Simulation summary

Within VASP (PBEsol with hybrid band edges), SiGe alloy (Ge fraction: 40%, dopant: B, doping level: 10^20/cm³, growth temperature: 475 °C) is found to have a log₁₀ of the hole density in cm⁻³ of 20.00 and a μ − μ$_{sat}$ of 0.689 eV.
Within VASP (PBEsol), 10^20.2 cm⁻³ Al-doped 4H-SiC from growth at 2100 °C and anion share 0.8 is found to have a log₁₀ of the hole density in cm⁻³ of 19.77 and a μ − μ$_{sat}$ of -0.397 eV.
Within our DFT code (r²SCAN), ZnTe:P ([P] = 10^19.3 cm⁻³, growth temperature 1000 °C, anion share 0) is found to have a log₁₀ of the hole density in cm⁻³ of 19.30 and a μ − μ$_{sat}$ of -0.572 eV.
AlSb–7% AlAs solid solution with 10^19 cm⁻³ Zn doping, grown at 900 °C (anion share 0.7) was studied in HSE (33% exact exchange) defect energies in mass action, where its log₁₀ of the hole density in cm⁻³ equals 19.00 and its μ − μ$_{sat}$ equals -0.622 eV.
GaAs–20% GaP solid solution with 10^18.4 cm⁻³ Be doping, grown at 1000 °C (anion share 0.4) was studied in VASP (PBEsol with hybrid band edges), where its log₁₀ of the hole density in cm⁻³ equals 18.40 and its μ − μ$_{sat}$ equals -0.860 eV.
GaP grown in a hydrogen ambient (10^−2 bar, 1000 °C, anion share 0.3) with Zn at a doping level of 10^17.6 cm⁻³ and given a post-growth anneal at 500 °C was studied in our DFT code (r²SCAN), where its log₁₀ of the hole density in cm⁻³ equals 17.53, its thermal ionisation energy of the acceptor equals 0.0431 eV and its μ − μ$_{sat}$ equals -1.21 eV.
MoTe$_2$:Nb ([Nb] = 10^19.5 cm⁻³, growth temperature 800 °C, anion share 0.8) was studied in our DFT code (r²SCAN), where its log₁₀ of the hole density in cm⁻³ equals 19.28, its thermal ionisation energy of the acceptor equals 0.0649 eV and its μ − μ$_{sat}$ equals -0.513 eV.
WS$_2$:Nb ([Nb] = 10^20.6 cm⁻³, growth temperature 900 °C, anion share 0.8) was studied in our DFT code (r²SCAN), where its log₁₀ of the hole density in cm⁻³ equals 20.60, its thermal ionisation energy of the acceptor equals 0.110 eV, its base-10 logarithm of the equilibrium solubility in cm⁻³ equals 20.74 and its μ − μ$_{sat}$ equals -0.100 eV.
Within VASP (PBEsol with hybrid band edges), CuScO2, doped with 10^16 cm⁻³ Mg, grown at 685 °C with anion share 0 and copper share 0.5 is found to have a log₁₀ of the hole density in cm⁻³ of 16.92, a log10 of the compensating charge density in cm⁻³ of 15.99, a base-10 logarithm of the equilibrium solubility in cm⁻³ of 19.16 and a μ − μ$_{sat}$ of -0.890 eV.
Within HSE (33% exact exchange) defect energies in mass action, GaSb:Zn ([Zn] = 10^19.6 cm⁻³, growth temperature 600 °C, anion share 0.5) is found to have a log₁₀ of the hole density in cm⁻³ of 19.60, a log10 of the compensating charge density in cm⁻³ of 13.77 and a μ − μ$_{sat}$ of -0.435 eV.
GaAs:Be ([Be] = 10^18.7 cm⁻³, growth temperature 900 °C, anion share 0) was studied in our DFT code (r²SCAN), where its log₁₀ of the hole density in cm⁻³ equals 18.70, its thermal ionisation energy of the acceptor equals 0.0202 eV and its μ − μ$_{sat}$ equals -0.548 eV.
Within our DFT code (r²SCAN), BAs grown in a hydrogen ambient (10^−1 bar, 850 °C, anion share 0.5) with Be at a doping level of 10^19.6 cm⁻³ and given a post-growth anneal at 700 °C is found to have a log₁₀ of the hole density in cm⁻³ of 19.60, a thermal ionisation energy of the acceptor of 0.0464 eV, a base-10 logarithm of the equilibrium solubility in cm⁻³ of 19.41 and a μ − μ$_{sat}$ of 0.0882 eV.
Within VASP (PBEsol with hybrid band edges), GaP grown in a hydrogen ambient (10^−1 bar, 850 °C, anion share 0.25) with Be at a doping level of 10^17.7 cm⁻³ and given a post-growth anneal at 550 °C is found to have a log₁₀ of the hole density in cm⁻³ of 17.64, a thermal ionisation energy of the acceptor of 0.0392 eV, a log10 of the compensating charge density in cm⁻³ of 13.37 and a μ − μ$_{sat}$ of -0.683 eV.
GaAs with 50% GaP, doped with 10^18.95 cm⁻³ Be, grown at 1000 °C with anion share 0.45 was studied in our DFT code (r²SCAN), where its log₁₀ of the hole density in cm⁻³ equals 18.95, its thermal ionisation energy of the acceptor equals 0.0297 eV, its log10 of the compensating charge density in cm⁻³ equals 12.75 and its μ − μ$_{sat}$ equals -0.841 eV.
Si with 28% Ge, doped with 10^20 cm⁻³ B, grown at 800 °C was studied in our DFT code (r²SCAN), where its log₁₀ of the hole density in cm⁻³ equals 20.00, its thermal ionisation energy of the acceptor equals 0.0217 eV and its μ − μ$_{sat}$ equals 0.279 eV.
GaAs:Zn ([Zn] = 10^17.6 cm⁻³, growth temperature 500 °C, anion share 0.5) was studied in VASP (PBEsol), where its log₁₀ of the hole density in cm⁻³ equals 17.55, its thermal ionisation energy of the acceptor equals 0.0212 eV and its μ − μ$_{sat}$ equals -0.767 eV.
Within our DFT code (r²SCAN), GaSe:Cd ([Cd] = 10^16.2 cm⁻³, growth temperature 650 °C, anion share 0.9) is found to have a log₁₀ of the hole density in cm⁻³ of 16.11, a thermal ionisation energy of the acceptor of 0.124 eV and a μ − μ$_{sat}$ of -0.291 eV.
ZnTe–ZnSe alloy (40% ZnSe) doped with N to 10^19.5 cm⁻³, grown at 500 °C, anion share 0 and a hydrogen partial pressure of 10^0 bar, with a post-growth anneal at 450 °C was studied in VASP (PBEsol with hybrid band edges), where its log₁₀ of the hole density in cm⁻³ equals 18.19, its base-10 logarithm of the equilibrium solubility in cm⁻³ equals 18.47 and its μ − μ$_{sat}$ equals 0.159 eV.
ZnSe:N ([N] = 10^15.87 cm⁻³, growth temperature 1000 °C, anion share 1) was studied in VASP (PBEsol), where its log₁₀ of the hole density in cm⁻³ equals 18.28, its thermal ionisation energy of the acceptor equals 0.0820 eV, its log10 of the compensating charge density in cm⁻³ equals 15.9 and its μ − μ$_{sat}$ equals 0.389 eV.
GaAs:Mg ([Mg] = 10^20.4 cm⁻³, growth temperature 700 °C, anion share 0.5) was studied in VASP (PBEsol with hybrid band edges), where its log₁₀ of the hole density in cm⁻³ equals 18.75, its thermal ionisation energy of the acceptor equals 0.0203 eV and its μ − μ$_{sat}$ equals 0.402 eV.
Within our DFT code (r²SCAN), Mg-doped CuAlO$_2$ (10^18.5 cm⁻³) grown at 800 °C with an anion share of 1 and a Cu share of 1 is found to have a log₁₀ of the hole density in cm⁻³ of 18.54, a log10 of the compensating charge density in cm⁻³ of 12.3 and a μ − μ$_{sat}$ of -0.842 eV.
Within VASP (PBEsol), GaAs with 10% GaP, doped with 10^18.85 cm⁻³ Be and 10^18.8 cm⁻³ Te, grown at 1000 °C with anion share 0.5 and 10^−1 bar of hydrogen, annealed at 475 °C is found to have a log₁₀ of the hole density in cm⁻³ of 17.89 and a μ − μ$_{sat}$ of -0.526 eV.
Within VASP (PBEsol with hybrid band edges), InP grown in a hydrogen ambient (10^−1 bar, 475 °C, anion share 0.33) with Zn at a doping level of 10^16.5 cm⁻³ and given a post-growth anneal at 475 °C is found to have a log₁₀ of the hole density in cm⁻³ of 16.48, a thermal ionisation energy of the acceptor of 0.0341 eV, a log10 of the compensating charge density in cm⁻³ of 14.7 and a μ − μ$_{sat}$ of -0.205 eV.
Within our DFT code (r²SCAN), SnS:Na ([Na] = 10^20.7 cm⁻³, growth temperature 250 °C, anion share 1) is found to have a log₁₀ of the hole density in cm⁻³ of 20.70 and a thermal ionisation energy of the acceptor of 0.00141 eV.
Within HSE (33% exact exchange) defect energies in mass action, GaAs–GaP alloy (20% GaP) doped with Mg to 10^18.9 cm⁻³, grown at 1000 °C, anion share 0.8 and a hydrogen partial pressure of 10^−2 bar, with a post-growth anneal at 500 °C is found to have a log₁₀ of the hole density in cm⁻³ of 18.85, a base-10 logarithm of the equilibrium solubility in cm⁻³ of 19.29 and a μ − μ$_{sat}$ of -0.200 eV.
Within VASP (PBEsol with hybrid band edges), GaSb:Be ([Be] = 10^20.7 cm⁻³, growth temperature 700 °C, anion share 0.79) is found to have a log₁₀ of the hole density in cm⁻³ of 20.62, a thermal ionisation energy of the acceptor of 0.0101 eV and a base-10 logarithm of the equilibrium solubility in cm⁻³ of 20.04.
silicon grown at 1200 °C under a hydrogen partial pressure of 10^−3 bar with gallium and tin concentrations of 10^20.1 and 10^20 cm⁻³ respectively was studied in VASP (PBEsol with hybrid band edges), where its log₁₀ of the hole density in cm⁻³ equals 20.10.
Within our DFT code (r²SCAN), CuAlO$_2$–CuGaO$_2$ alloy (50% CuGaO$_2$) doped with Mg to 10^20.14 cm⁻³, grown at 950 °C, anion share 0.7, copper share 1 and a hydrogen partial pressure of 10^−2 bar, with a post-growth anneal at 600 °C (remark: hydrogen from H2 or its compound with the anion, whichever gives it the lower chemical potential) is found to have a log₁₀ of the hole density in cm⁻³ of 19.40 and a log10 of the compensating charge density in cm⁻³ of 13.88.
WSe2, doped with 10^20.25 cm⁻³ As, grown at 1000 °C with anion share 0.15 was studied in VASP (PBEsol with hybrid band edges), where its log₁₀ of the hole density in cm⁻³ equals 19.17, its thermal ionisation energy of the acceptor equals 0.189 eV, its log10 of the compensating charge density in cm⁻³ equals 13.06 and its μ − μ$_{sat}$ equals 0.260 eV.
SnO:Li ([Li] = 10^17.65 cm⁻³, growth temperature 475 °C, anion share 1) was studied in VASP (PBEsol with hybrid band edges), where its log₁₀ of the hole density in cm⁻³ equals 17.63, its thermal ionisation energy of the acceptor equals 0.0606 eV and its μ − μ$_{sat}$ equals -0.215 eV.
Within our DFT code (r²SCAN), GaP:Be ([Be] = 10^18.2 cm⁻³, growth temperature 750 °C, anion share 0.4) is found to have a log₁₀ of the hole density in cm⁻³ of 18.10 and a μ − μ$_{sat}$ of -0.671 eV.
CdTe:Li ([Li] = 10^20.7 cm⁻³, growth temperature 1000 °C, anion share 1) was studied in VASP (PBEsol), where its log₁₀ of the hole density in cm⁻³ equals 20.06, its thermal ionisation energy of the acceptor equals 0.0498 eV, its log10 of the compensating charge density in cm⁻³ equals 19.98 and its μ − μ$_{sat}$ equals -0.121 eV.